Crystal; Symmetry; Case; Method; Energy relative to the Cm order with 25% unlike pairs [meV/atom]
Nb3AsP2; Cm; Cm order with 50% unlike pairs; DFT-PBE; 3.413